the reaction SiClOH* → SiOH* + Cl* on Ru/Si-terminated CsCl-type RuSi(110) by harmonic transition-state theory on rev-vdW-DF2 (remark: this method missed its lab check on barriers) → log10 k_fwd (s⁻¹) at 200 °C 6.6, log10 k_fwd (s⁻¹) at 300 °C 7.7, log10 k_fwd (s⁻¹) at 400 °C 8.4, log10 of the reverse rate coefficient in s⁻¹ per surface site at 300 °C, for unit coverages of the reacting species 11.0
the reaction Ru(C2H5)Cp(CO)2* + O* → Ru(CH3CH)Cp(CO)2* + OH* on Ru(0001) precovered with 7.5 O per nm², 1.59 nm² cell by harmonic transition-state theory on RPBE//rev-vdW-DF2 (remark: an adsorbed state may be short-lived; may be too fast, as any rise to the separated fragments isn't counted) → log10 of the forward rate constant in s⁻¹ at 200 °C, per site at unit coverages 0.0, log10 of the forward rate constant in s⁻¹ at 300 °C, per site at unit coverages 2.2, log10 of the forward rate constant in s⁻¹ at 400 °C, per site at unit coverages 3.8